Simulation summary

With PET-MAD-S 1.6 (machine-learned potential), we obtain for tetragonal ordered Sc0.75In0.25N [P4/mmm, #123] (+1% uniaxial strain along [100]) a strain energy per atom of 1.258 meV atom⁻¹ and a uniaxial stress (tension positive) of 3.446 GPa.